DFT results

DD-PBE0 on HSE06 geometries predicts that C on Si's site next to interstitial Na in alpha-quartz SiO2 (P3221) (charge 0, spin 1/2, about C1 symmetry, nucleus: O with 1 C at 1.37 Å, 1 Si at 1.65 Å and 1 Na at 2.77 Å, 1.37 Å from the atom with the most spin) has an isotropic ¹⁷O hyperfine coupling a of -7.33 MHz, an axial ¹⁷O hyperfine coupling b (A∥ = a + 2b) of -16.3 MHz, a quadrupole coupling eQVzz/h of ¹⁷O of -9.27 MHz and a net spin on the atom (in its Voronoi cell) of 0.081 electrons. DD-PBE0 on HSE06 geometries gives the C–Mg complex (C_O–Mg_Hf) in monoclinic hafnium oxide (charge +1, spin 1/2, on the O site with 3 Hf at a mean 2.08 Å, about C1 symmetry, nucleus: O with 1 C at 1.41 Å, 2 Hf at 2.22 to 2.42 Å and 1 Mg at 2.34 Å, 1.41 Å from the atom with the most spin) an isotropic ¹⁷O hyperfine coupling a of -20.4 MHz, an axial ¹⁷O hyperfine coupling b (A∥ = a + 2b) of -21.0 MHz, a quadrupole coupling eQVzz/h of ¹⁷O of -7.78 MHz and a net spin on the atom (in its Voronoi cell) of 0.117 electrons. PBEsol on HSE06 geometries predicts that Si on Al's site next to Zn on Al's site in alpha-Al2O3 (R-3c) (charge -1, spin 1/2, about C1 symmetry, nucleus: O with 3 Al at 1.80 to 1.91 Å, 2.3 Å from the atom with the most spin) (remark: this charge is never the stable one) has an isotropic ¹⁷O hyperfine coupling a of -93.2 MHz, an axial ¹⁷O hyperfine coupling b (A∥ = a + 2b) of -10.8 MHz, a quadrupole coupling eQVzz/h of ¹⁷O of 2.17 MHz and a net spin on the atom (in its Voronoi cell) of 0.082 electrons. r2SCAN on HSE06 geometries gives Hf on Ge's site in α-quartz GeO2 (P3121) (charge +1, spin 1/2, about C1 symmetry, nucleus: O with 2 Ge at 1.71 to 1.75 Å, 2.83 Å from the atom with the most spin) (remark: in a test radical the isotropic part was over 25% off the all-electron value) an isotropic ¹⁷O hyperfine coupling a of -1.28 MHz and an axial ¹⁷O hyperfine coupling b (A∥ = a + 2b) of -7.06 MHz. PBEsol on HSE06 geometries gives Zn at the Mg position (Zn_Mg) in magnesium oxide (MgO) (charge +1, spin 1/2, about D2h symmetry, nucleus: O with 6 Mg at 2.08 to 2.12 Å, 3.0 Å from the atom with the most spin, mean of 4 alike) (remark: not a gapped ground state in this method) an isotropic ¹⁷O hyperfine coupling a of -0.42 MHz, an axial ¹⁷O hyperfine coupling b (A∥ = a + 2b) of -1.97 MHz, a quadrupole coupling eQVzz/h of ¹⁷O of -0.31 MHz and a net spin on the atom (in its Voronoi cell) of 0.014 electrons. hybrid DFT (HSE06) predicts that Y on Zr's site in monoclinic ZrO2 (P21/c) (charge +1, spin 1, about C1 symmetry, nucleus: O with 2 Zr at 2.01 to 2.14 Å and 1 Y at 2.17 Å, 2.83 Å from the atom with the most spin) (remark: a lower, rearranged state exists) has an isotropic ¹⁷O hyperfine coupling a of -3.54 MHz, an axial ¹⁷O hyperfine coupling b (A∥ = a + 2b) of -2.86 MHz, a quadrupole coupling eQVzz/h of ¹⁷O of -0.77 MHz, a field-gradient asymmetry η of 0.54, a net spin on the atom (in its Voronoi cell) of 0.036 electrons and a net s spin on the atom (in its PAW sphere) of 0.001 electrons. r2SCAN on HSE06 geometries gives the Na–vacancy complex (Na_Zn–V_O) in zinc oxide (ZnO) (charge 0, spin 1/2, about Cs symmetry, nucleus: O with 4 Zn at 1.94 to 1.99 Å, 1.94 Å from the atom with the most spin, mean of 2 alike) (remark: this charge is never the stable one; in a test radical the isotropic part was over 25% off the all-electron value) an isotropic ¹⁷O hyperfine coupling a of -20.9 MHz and an axial ¹⁷O hyperfine coupling b (A∥ = a + 2b) of -4.35 MHz. hybrid DFT (HSE06) predicts that the Ga–H complex (Ga_Hf–H_i) in HZO (HfZrO4) (Pc) (polar orthorhombic phase, Hf and Zr in alternate (001) planes, charge +1, spin 1/2, about C1 symmetry, nucleus: O with 2 Hf at 2.05 to 2.12 Å and 1 Zr at 2.16 Å, 4.86 Å from the atom with the most spin) (remark: a lower, rearranged state exists) has an isotropic ¹⁷O hyperfine coupling a of -3.69 MHz, an axial ¹⁷O hyperfine coupling b (A∥ = a + 2b) of -3.81 MHz, a quadrupole coupling eQVzz/h of ¹⁷O of 1.24 MHz, a field-gradient asymmetry η of 0.57, a net spin on the atom (in its Voronoi cell) of 0.021 electrons and a net s spin on the atom (in its PAW sphere) of 0.001 electrons. DD-PBE0 on HSE06 geometries predicts that F on O's site next to Li on Ga's site in beta-Ga2O3 (C2/m) (charge +2, spin 3/2, on the Ga site with 4 O at a mean 1.84 Å and the O site with 4 Ga at a mean 2.01 Å, about Cs symmetry, nucleus: O with 1 Li at 1.89 Å and 2 Ga at 1.89 to 2.02 Å, 2.99 Å from the atom with the most spin, mean of 2 alike) (remark: the ground state is unsure) has an isotropic ¹⁷O hyperfine coupling a of -20.6 MHz, an axial ¹⁷O hyperfine coupling b (A∥ = a + 2b) of -42.3 MHz, a quadrupole coupling eQVzz/h of ¹⁷O of -12.6 MHz and a net spin on the atom (in its Voronoi cell) of 0.831 electrons. hybrid DFT (HSE06) gives the F–Mg complex (F_O–Mg_Ti) in antiferrodistortive strontium titanate (charge 0, spin 1/2, on the O site with 4 Sr and 2 Ti at a mean 2.49 Å, about C1 symmetry, nucleus: O with 1 Ti at 2.02 Å, 1 Mg at 2.04 Å and 3 Sr at 2.72 to 2.83 Å, with the most spin) (remark: this charge is never the stable one; some of the distortion may be the host's own) an isotropic ¹⁷O hyperfine coupling a of -38.6 MHz, an axial ¹⁷O hyperfine coupling b (A∥ = a + 2b) of -110 MHz, a quadrupole coupling eQVzz/h of ¹⁷O of -13.6 MHz, a field-gradient asymmetry η of 0.11, a net spin on the atom (in its Voronoi cell) of 0.740 electrons and a net s spin on the atom (in its PAW sphere) of 0.010 electrons. PBEsol on HSE06 geometries gives Ge on Y's site next to N on O's site in cubic Y2O3 (Ia-3) (charge -1, spin 1/2, on the Y site with 6 O at a mean 2.28 Å, about C1 symmetry, nucleus: O with 1 Ge at 1.91 Å and 3 Y at 2.32 to 2.40 Å, 1.91 Å from the atom with the most spin) (remark: this charge is never the stable one) an isotropic ¹⁷O hyperfine coupling a of -56.7 MHz, an axial ¹⁷O hyperfine coupling b (A∥ = a + 2b) of -11.8 MHz, a quadrupole coupling eQVzz/h of ¹⁷O of -3.94 MHz and a net spin on the atom (in its Voronoi cell) of 0.080 electrons. PBEsol on HSE06 geometries gives the La–Y complex (La_Hf–Y_Hf) in tetragonal hafnium silicate (HfSiO4) (I41/amd) (charge 0, spin 1, about C1 symmetry, nucleus: O with 1 Si at 1.60 Å, 1 Y at 2.29 Å and 1 La at 2.38 Å, 5.39 Å from the atom with the most spin) (remark: the defect's images may have set the spin's place) an isotropic ¹⁷O hyperfine coupling a of -4.30 MHz, an axial ¹⁷O hyperfine coupling b (A∥ = a + 2b) of -21.4 MHz, a quadrupole coupling eQVzz/h of ¹⁷O of -4.02 MHz and a net spin on the atom (in its Voronoi cell) of 0.268 electrons.